Calculated properties

Q: What does HSE06 give for C9H16O4 in No. 15?
A: The theoretical electronic band gap is 6.97 eV.